Simulation summary

Calculations on a (1 2 3)-oriented PbIn$_{16}$Ge$_7$Te$_{32}$ surface [I$\bar{4}$, no. 82] with r²SCAN (remark: perhaps lowered by a distortion) yield a surface formation energy of 0.21 J/m2.
With r²SCAN, we obtain for the (012) surface of SrAu2P4 [Fddd] a surface formation energy of 0.63 J/m2.